Simulation summary

We ran r2SCAN on the NaMoO2(010) surface (space group P-1, no. 2) and found that its γ_surf is 2.13 J m⁻².
We ran r2SCAN on the FeSi-type manganese monosilicide(111) surface and found that its γ_surf is 2.07 J m⁻².
When the (130) surface of RbTlZnSiTe4 (space group I222) is calculated with r2SCAN, the γ_surf is 0.25 J m⁻².
We ran r2SCAN on the Co2Be6B(11-20) surface (space group P-62m, no. 189) and found that its γ_surf is 1.98 J m⁻².
When the ordered Mg0.5Hg0.5Sb(10-2) surface (space group P2_1/c, no. 14) is calculated with r2SCAN (remark: perhaps lowered by a distortion), the γ_surf is 0.39 J m⁻².
When the (01-12) facet of MgTe (magnesium telluride) (space group R-3m, no. 166) is calculated with r2SCAN, the γ_surf is 0.42 J m⁻².
We ran r2SCAN on the MgIrIn(201) surface (space group P4_2/mmc, no. 131) and found that its γ_surf is 1.40 J m⁻².
When the Cu2MnGe(112) surface (space group I4/mmm, no. 139) is calculated with r2SCAN, the γ_surf is 0.90 J m⁻².
We ran r2SCAN on the (061) surface of Ta2W2B (space group Cmcm) and found that its γ_surf is 3.63 J m⁻².
We ran r2SCAN+rVV10 on the LiIn3GaP3TeS(001) surface (space group P2, no. 3) (remark: may be polar) and found that its γ_surf is 0.90 J m⁻².
When the Sr2CdIrO6(010) surface (space group P2_1/c, no. 14) is calculated with r2SCAN (remark: perhaps lowered by a distortion), the γ_surf is 1.07 J m⁻².
We ran r2SCAN+U on the (100) surface of VO (space group Pmmn) and found that its γ_surf is 2.03 J m⁻².
We ran r2SCAN+rVV10 on the CsHgBr3(210) surface (space group Pm-3m, no. 221) (remark: perhaps lowered by a distortion) and found that its γ_surf is 0.18 J m⁻².
When the CaTa3ON5(001) surface (space group Cmcm, no. 63) is calculated with r2SCAN (remark: may be polar), the γ_surf is 1.42 J m⁻².
We ran r2SCAN on the ZnZr2WO8(1-10) surface (space group P-1, no. 2) and found that its γ_surf is 0.87 J m⁻².
When the NbNOF6(100) surface (space group I2_13, no. 199) is calculated with r2SCAN+rVV10, the γ_surf is 0.21 J m⁻².
When the ordered Mg0.875Cd0.0625Zn0.0625O(100) surface (space group P4/mmm, no. 123) is calculated with r2SCAN, the γ_surf is 0.92 J m⁻².
When the NbW3(111) surface (space group Pm-3n, no. 223) is calculated with r2SCAN, the γ_surf is 3.33 J m⁻².
We ran r2SCAN on the Ca4LaBiTa2O12(112) surface (space group P1, no. 1) and found that its γ_surf is 1.17 J m⁻².
We ran r2SCAN on the CuGaGeSiAs2P2(10-1) surface (space group P1, no. 1) (remark: may be polar) and found that its γ_surf is 1.02 J m⁻².
When the (0001) surface of HgGa2S2 (space group R-3m) is calculated with r2SCAN+rVV10, the γ_surf is 0.16 J m⁻².
When the ordered Cd0.5Zn0.5GeAs0.5P1.5(31-1) surface (space group P1, no. 1) is calculated with r2SCAN, the γ_surf is 0.77 J m⁻².
When the Ni4H3(110) surface (space group Cmmm, no. 65) is calculated with r2SCAN, the γ_surf is 1.35 J m⁻².
When the LiCdGa3As4(221) surface (space group P-43m, no. 215) is calculated with r2SCAN+rVV10 (remark: may be polar), the γ_surf is 0.87 J m⁻².
We ran r2SCAN on the Li2MgSiTe4(103) surface (space group I-4, no. 82) and found that its γ_surf is 0.41 J m⁻².
When the MgBeMn2Ga3AlMo3O16(01-12) surface (space group P3m1, no. 156) is calculated with r2SCAN (remark: may be polar), the γ_surf is 1.46 J m⁻².
We ran r2SCAN+rVV10 on the Ag2HgCl4(221) surface (space group Cmmm, no. 65) and found that its γ_surf is 0.33 J m⁻².
We ran r2SCAN on the CdSbAs(010) surface (space group I2_12_12_1, no. 24) and found that its γ_surf is 0.47 J m⁻².
When the ZnSc6N4(114) surface (space group I4/mmm, no. 139) is calculated with r2SCAN, the γ_surf is 1.49 J m⁻².
When the CdGe8S(01-18) surface (space group R3m, no. 160) is calculated with r2SCAN (remark: may be polar), the γ_surf is 0.99 J m⁻².
When the Zr6Re2Os(021) surface (space group Cmcm, no. 63) is calculated with r2SCAN, the γ_surf is 1.94 J m⁻².
We ran r2SCAN on the ordered Ga0.5Al0.5N(11-20) surface (space group R3m, no. 160) and found that its γ_surf is 2.26 J m⁻².